trigonal Ga1 O6 Sc3 (P-3m1), in the Sc3InO6 lattice by DFT-LDA => calculated min. direct gap 2.065 eV